Computed values

Q: What does SevenNet-0 (machine-learned potential) give for a neutral Sc vacancy in AgPd2Sc [P4/mmm, tetragonal] (32-atom supercell, referenced to the pure elements)?
A: The defect formation energy is 3.38 eV.

Task: estimate the SOGGA result for the (100) surface of Ir2CuO6 [P42/mnm] (4.5 Å film) (remark: doubtful: it includes the strain energy of another functional's geometry).
Answer: surface energy 1.65 J/m²

Q: What does HSE give for the (100) surface of Li2MnO6Te [C2, monoclinic] (t_film = 7.1 Å)?
A: The mean distance to the nearest neighbour is 1.850 Å, the distance between the film's outermost nuclei is 6.958 Å and the shortest distance between two atoms is 1.634 Å.

Q: What does rev-vdW-DF2 give for Se2TeZn3 [P3m1, trigonal]?
A: The calculated widest gap near the Fermi level is 0.336 eV and the calculated gap between filled and empty levels is 0.336 eV.

Q: What does HISS give for the (11-20) surface of AlCdSSb [R3m, rhombohedral] (t_film = 6.4 Å)?
A: The electron affinity is 3.95 eV.

Q: What does GGA-PBEsol give for ordered Sr0.5Ca0.5S2 [P4/nbm, tetragonal]?
A: The elastic constant C44 is 32.21 GPa, the Poisson's ratio (Hill average) is 0.250, the longitudinal speed of sound in a polycrystal is 5.639 km/s, the transverse speed of sound in a polycrystal is 3.256 km/s and the elastic Debye temperature is 386.3 K.

Task: estimate the r2SCAN+D3(BJ) result for IrSnSe4 [C2/m].
Answer: density of states within about 0.2 eV of the Fermi level 0.620 states/eV per atom

Task: estimate the HSE result for the (010) surface of δ-manganese orthogermanate (t_film = 9.3 Å) (remark: not the ground state; doubtful: the result may have an error that comes from the set-up or the analysis).
Answer: largest spin moment on one atom 4.383 μB

Q: What does HSE give for the (100) surface of TiSiO4 (titanium orthosilicate) [P-421m, tetragonal] (t_film = 8.7 Å)?
A: The surface energy is 0.76 J/m².

Q: What does GGA-PBEsol give for GeSb2Se2Te2 [R-3m]?
A: The density of states within about 0.2 eV of the Fermi level is 0.118 states/eV per atom.

Task: estimate the HSE12s result for a neutral Cl vacancy (6-fold site) in RbCuCl3 (rubidium copper trichloride) [I4/mmm, tetragonal] (40-site supercell) (remark: doubtful: the cells may be in different spin or electronic states, so their differences needn't come from the stated change).
Answer: calculated widest gap near the Fermi level 1.349 eV

Task: estimate the GGA-PBEsol result for the (001) surface of TiTa [P4/nmm] (6.4 Å film).
Answer: density of states within about 0.2 eV of the Fermi level 1.140 states/eV per atom

Task: estimate the HSE result for a neutral Cs vacancy (site 3 of 3) in ordered Cs1.5Rb0.5CdPb [Pm, monoclinic] (32-site supercell).
Answer: calculated widest gap near the Fermi level 0.323 eV, net spin moment of the cell 1 μB and largest spin moment on one atom 0.130 μB

Task: estimate the PET-OMat-S (machine-learned potential) result for AgIn [Pmma, orthorhombic].
Answer: volume 21.2 Å³ per atom

Q: What does HSE give for the (101) surface of Hf4In5Mg [P4/mmm, tetragonal] (t_film = 9.2 Å)?
A: The calculated band gap is 0.00 eV.

Q: What does SevenNet-l3i5 (machine-learned potential) give for Cd substituting for In in zinc-blende InSb [F-43m] (1 in 16)?
A: The substitution energy is -0.02 eV.

Task: estimate the vdW-DF3-opt2 result for an Ag substitutional on Zn in ordered Mg0.25Cd0.5Zn0.25Te [Pm, monoclinic] (sublattice concentration 1/4).
Answer: substitution energy 1.26 eV

Q: What does r²SCAN give for the (10-10) surface of Pt2RuSc3 [P-3m1, trigonal] (t_film = 11.8 Å)?
A: The mean distance to the nearest neighbour is 2.703 Å, the distance between the film's outermost nuclei is 10.52 Å and the shortest distance between two atoms is 2.586 Å.

Q: What does GGA-PBEsol give for a P substitutional on Cu in Sr2CuO3 (distrontium cuprate) [Immm, orthorhombic] (sublattice concentration 1/5)?
A: The density of states within about 0.4 eV of the Fermi level is 0.119 states/eV per atom.

Task: estimate the GGA-PBEsol result for ordered Hf0.5Zr0.5PdGe [Pmn21, orthorhombic].
Answer: shear modulus (Hill average) 85.48 GPa, Young's modulus (Hill average) 219.6 GPa, highest zone-centre vibration of the computed cell 256.6 cm⁻¹, energy of mixing from ZrPdGe and HfPdGe in the Pnma structure -0.139 meV/atom, Poisson's ratio (Hill average) 0.284 and longitudinal speed of sound in a polycrystal 5.204 km/s

Task: estimate the HSE result for Co3FeNi2 [P3m1, trigonal] (remark: doubtful: it includes the strain energy of another functional's geometry).
Answer: energy of formation -0.02 eV per atom

Q: What does r²SCAN give for Br3ClCsH2Rb [C2, monoclinic]?
A: The mean electron mass is 0.39 electron masses.

Task: estimate the optB88-vdW result for a two-dimensional structure of ordered W0.4Mo0.6S0.4Se1.6 [Cm, monoclinic] (number of layers: 2).
Answer: electron affinity 4.29 eV

Q: What does r²SCAN give for the (110) surface of HfMoNiTi [P4mm, tetragonal] (t_film = 6.7 Å)?
A: The density of states within about 0.2 eV of the Fermi level is 1.036 states/eV per atom.